Computed values

RPBE ΔSCF on r2SCAN+rVV10 geometries gives a surface Co atom (bonded to 7 Si, and to Si of the adsorbate; 0.4 Å below the adsorbate-free surface's top heavy atom) beside reacted SiBr4 (split into Br2Si (on Co and Si) and 2 × Br (on Co and Si)) on CoSi$_2$(111) (bare, Si-Co-Si termination) (coverage 0.91 per nm²) (remark: its lab check passed, but had no case like this; other products may be lower) a XPS chemical shift of Co 2p3/2 from the substrate component of 0.06 eV. r2SCAN ΔSCF on r2SCAN+rVV10 geometries predicts that a surface Co atom (bonded to 9 Co, and to Zr of the adsorbate; 0.2 Å below the adsorbate-free surface's top heavy atom) beside intact adsorbed ZrCl4 on clean Co(0001) (coverage 1.19 per nm²) (remark: its lab check passed, but had no case like this; about the mean of a spin-split line) has a XPS chemical shift of Co 2p3/2 from the substrate component of 0.10 eV, an initial-state component of the Co 2p3/2 binding energy shift with respect to the substrate line of -0.10 eV and a core-hole screening contribution to the Co 2p3/2 BE shift relative to the substrate signal of 0.20 eV.